4H-silicon carbide [P63mc, no. 186], complex formed by a substitutional S impurity at the C site and the F interstitial, 4H polytype, charge 0, spin 1/2, on the hexagonal site of C, about Cs symmetry, nucleus: Si with 4 C at 1.87 to 1.89 Å, 3.12 Å from the atom with the most spin, mean of 2 alike
functional: DD-PBE0 on HSE06 geometries
remark: probably depends on the cell's size; a mean over unlike nuclei or directions
net spin on the atom (in its Voronoi cell): 0.016 electrons

bare Pt(111), ordered monolayer of the phosphonic acid C18H39O3P (R-PO(OH)2 → RPO3H* + ½ H2, R = octadecyl), 4.28 molecules per nm², 2 per cell
functional: rev-vdW-DF2
number of gauche bonds in the tails: 0 per cell
mean number of bonds to the surface: 2 per molecule
mean bond length from the molecule's O to the surface's Pt: 2.17 Å

alpha-aluminium oxide, substitutional Nb impurity at the Al site, charge -1, spin 3/2, about C3 symmetry, nucleus: Al with 6 O at 1.87 to 1.98 Å, 2.68 Å from the atom with the most spin
functional: DD-PBE0 on HSE06 geometries
quadrupole coupling eQVzz/h of ²⁷Al: 1.97 MHz
net spin on the atom (in its Voronoi cell): 0.015 electrons

orthorhombic zirconium disilicide [Cmcm, no. 63], O interstitial, most stable site, O next to 1 Si and 1 Zr
functional: r2SCAN meta-GGA
shortest O-Si distance: 1.63 Å
shortest O-Zr distance: 2.11 Å
distance of O from the nearest ideal Si site: 1.28 Å

indium gallium oxide (amorphous, 1 In per 1 Ga), Ga atom (with a share of the trapped electrons; neighbours O at 1.87, 1.97 and 2.04 Å; nearest metal Ga at 2.54 Å; 3.99 Å from the defect) at an O vacancy holding one H (charge -1; as H on metal; the missing O was bonded to 2 In and 2 Ga; nearest metals Ga at 1.9 Å, In at 2.1 Å, In at 2.2 Å, Ga at 2.3 Å and Ga at 3.6 Å)
functional: r2SCAN ΔSCF
remark: not checked against measurements; a learned potential made the glass; metals trap two of the electrons, and in HSE06 such forms are almost never as stable as charge +1; without the cell's charged background, about 0.2 eV higher per unit of positive charge
core-level Ga 2p binding-energy shift (relative to its element's mean in the defect-free film): -0.51 eV

bare anatase TiO2(101), Cl atom (bonded to Si, and to Ti of the surface; one of 2 alike) of intact adsorbed SiHCl3, coverage 0.86 per nm²
functional: r2SCAN ΔSCF on r2SCAN+rVV10 geometries
remark: its lab check passed, but had no case like this; at best metastable, as a reacted form is lower
core-level Cl 2p3/2 binding energy (from the vacuum level of the adsorbate-free surface, calibrated to one measured line): 206.01 eV

gaseous LuBr3, name: lutetium tribromide
functional: G0W0@ωB97X-D3(BJ)//ωB97X-D3(BJ)
remark: not checked against measurements
binding energy of occupied level 7 (counted from the highest, with levels of like energy grouped): 23.6 eV
binding energy of occupied level 8 (counted from the highest, with levels of like energy grouped): 37.6 eV

monoclinic ordered Sc0.125Al0.875N [Cm, no. 8], substitutional Gd impurity at the Sc site, an ordered alloy
functional: r2SCAN meta-GGA
Bader charge of the Gd atom (defect charge 0): 1.84 e

La substituting for Mo in free-standing monolayer 2H-MoTe2
functional: r2SCAN+rVV10
remark: a lower bound, as the guest's own compounds aren't counted; not checked against measurements
formation energy when neutral (Mo-rich, with La from double-hcp La): -0.21 eV
formation energy when neutral (Te-rich, with La from double-hcp La): -0.87 eV

a-In–Ga–Zn–O with cation ratio In:Ga:Zn = 2:3:1, O atom (bonded to 2 In, 1 Ga and 1 Zn; 3.25 Å from the defect) at an O vacancy with one H 2.9 Å away (charge -1; as H on metal; the missing O was bonded to 2 In and 2 Ga; the metals nearest to the vacant site are Zn at 0.9 Å, In at 2.2 Å, In at 2.4 Å, Ga at 2.6 Å and Zn at 3.4 Å)
functional: r2SCAN meta-GGA
remark: not checked against measurements; a learned potential made the glass; metals trap two of the electrons, and in HSE06 such forms are almost never as stable as charge +1; without the cell's charged background, about 0.2 eV higher per unit of positive charge; with the core hole its sign may differ
initial-state O 1s binding-energy shift (relative to its element's mean in the defect-free film): 0.07 eV
initial-state O 1s binding-energy shift (relative to the same atom without the defect): -0.57 eV

monoclinic hafnium dioxide, complex formed by a substitutional C impurity at the O site and a substitutional La impurity at the Hf site, charge -2, spin 1/2, on the O site with 4 Hf at a mean 2.20 Å, about C1 symmetry, nucleus: O with 2 Hf at 1.97 to 2.05 Å and 1 La at 2.27 Å, 4.43 Å from the atom with the most spin
functional: HSE06 hybrid DFT
principal ¹⁷O hyperfine value (smallest in size): -8.12 MHz
principal ¹⁷O hyperfine value (middle in size): -8.18 MHz
principal ¹⁷O hyperfine value (largest in size): -14.5 MHz
core-polarization part of the isotropic ¹⁷O hyperfine coupling: 1.55 MHz

amorphous LaAlO3, reaction La-O + HBr → La-Br + H-O of one molecule with one La-O bond, at one 2.67 Å bond picked as typical, with the attacked La bonded to 7 O, and the leaving O to 1 Al and 3 La at angles of 100°, 102° and 103° to the bond, in the product
functional: r2SCAN+rVV10
remark: a learned potential made the glass; other bonds change too; the molecule falls apart with no barrier
Bader charge of the attacked La: 2.13 e
Bader charge of the leaving O: -1.49 e
Bader charge of the molecule's Br: -0.74 e
Bader charge of the transferred H: 0.63 e

indium gallium oxide (amorphous, 1 In per 2 Ga), O atom (bonded to 1 In and 2 Ga; 3.19 Å from the defect) at an O vacancy (charge +2; the missing O was bonded to 1 In and 2 Ga; nearest metals Ga at 2.0 Å, Ga at 2.3 Å, In at 2.5 Å, Ga at 2.9 Å and Ga at 3.1 Å)
functional: r2SCAN meta-GGA
remark: such values missed their lab check; a learned potential made the glass
quadrupole coupling C_Q of ¹⁷O: 6.37 MHz
field-gradient asymmetry η: 0.61

hexagonal lanthanum(III) oxide [P-3m1, no. 164], complex formed by a substitutional N impurity at the O site and a substitutional Si impurity at the La site, charge +3, spin 1/2, on the O site with 4 La at a mean 2.39 Å, about C1 symmetry, nucleus: La with 7 O at 2.33 to 2.80 Å and 1 N at 3.01 Å, 3.01 Å from the atom with the most spin
functional: PBEsol on HSE06 geometries
remark: the isotropic part lacks core polarization
isotropic ¹³⁹La hyperfine coupling a: -11.1 MHz
axial ¹³⁹La hyperfine coupling b (A∥ = a + 2b): -2.13 MHz

the reaction Hf(CH3)* → Hf* + CH3* on Si-terminated HfSi(210) (axes b < c < a)
functional: harmonic transition-state theory on r2SCAN+rVV10//rev-vdW-DF2
remark: the same calculation in rev-vdW-DF2 missed its lab check on barriers
log10 of the forward rate constant in s⁻¹ (200 °C): -4.3
log10 of the forward rate constant in s⁻¹ (300 °C): -1.3
log10 of the forward rate constant in s⁻¹ (400 °C): 0.9
log10 of the backward rate constant in s⁻¹ (300 °C, per site at unit coverages): 9.9

conversion of adsorbed 1,3-cyclohexadiene into cyclo[CH2CHCHCHCHCH]* and H* on Mo(110) precovered with 5.3 Br/nm², 1.12 nm² cell, chd: 1,3-cyclohexadiene
functional: rev-vdW-DF2
remark: this method missed its lab check on clean surfaces' barriers; the layer rearranges into a higher form than its reference, and a lower one may exist; any barrier to entering the layer is left out
energy of the transition state relative to the gas-phase reactant: -1.18 eV

an extra Mo atom in amorphous Y2Si2O7, charge 0, mean over cells
functional: r2SCAN meta-GGA
remark: not checked against measurements; a learned potential made the glass; a lower path may be missing
barrier to migrate 10 Å from its lowest site: 3.02 eV

ordered Hf0.5Zr0.5O2 [Pc, no. 7], substitutional S impurity at the O site, on the O site with 2 Hf + 2 Zr neighbours at a mean 2.19 Å, net spin 0 μB at charge +4 and 1 μB at charge +3, in a metastable form at charge +3
functional: HISS
remark: it has rearranged away from the named sites; one charge is never the lowest (negative U); an unsure charge correction; such values missed their lab check
vertical emission energy if radiative (electron capture at charge +4): 0.72 eV
vertical photoionization energy (electron release from charge +3): 6.14 eV

H3PO4 attack on a Ga(OH)2(H2O)-PH2 cluster representing GaP with Ga–P bond rupture in aqueous medium, 3 further explicit waters, etchant at 1 mol/L, a path on which the metal first binds the new group
functional: PBE0-D3(BJ)/SMD//B3LYP-D4
remark: this method missed its lab check; includes the metal's uptake of water; the metal may hold too few waters
Gibbs energy of the second transition state relative to the separated reactants (H transfer, 25 °C): 13.9 kJ/mol

Ga2O3 in the amorphous state, O atom (bonded to 3 Ga; 3.59 Å from the defect) at interstitial H (charge +1; as a hydroxyl; nearest metals Ga at 2.4 Å, Ga at 2.4 Å, Ga at 2.8 Å, Ga at 3.0 Å and Ga at 3.3 Å)
functional: HSE06 on r2SCAN geometries
remark: such values missed their lab check; a learned potential made the glass
quadrupole coupling C_Q of ¹⁷O: 5.89 MHz

amorphous In-Ga-Zn oxide (In:Ga:Zn = 2:1:2), O atom (bonded to 2 Ga and 2 Zn at 1.91 to 2.25 Å), defect-free, quenched sample 6
functional: HSE06 on r2SCAN geometries
remark: such values missed their lab check; a learned potential made the glass; the sign means little, as η is near 1
quadrupole coupling C_Q of ¹⁷O: 3.24 MHz

Al(C2H5)3/I-covered γ-TiAl(110) (Al-terminated, 6.6 I/nm²), 1.37 nm² cell
functional: r2SCAN+rVV10//rev-vdW-DF2
remark: the same calculation in rev-vdW-DF2 missed its lab check on clean surfaces; the surface itself rearranges; may include a further rebuilding of the surface; the slab's lower magnetic state isn't used
adsorption energy (negative if bound): -0.77 eV

the reaction CH3CH(CH3)NC(CH2)NC(CH3)CH3* → CH3CH(CH3)NC(CH2)NC(CH2)CH3* + H* on Al/Cu-terminated η2-CuAl(001) (axes b < c < a)
functional: optB88-vdW//rev-vdW-DF2
remark: not checked against measurements
reaction energy (each species adsorbed separately): -0.38 eV

zinc-blende SiGe [F-43m], Sb on Si's site next to interstitial F, an ordered alloy, charge 0, atom: F with 1 Si at 1.85 Å, part of the defect
functional: r2SCAN ΔSCF
remark: such values missed their lab check, which had only other elements; one k-point can split like atoms by about 0.3 eV
core-level F 1s binding-energy shift (relative to interstitial F at charge -1): 0.37 eV
initial-state part of the F 1s shift (relative to interstitial F at charge -1): 0.33 eV
final-state (screening) part of the F 1s shift (relative to interstitial F at charge -1): 0.04 eV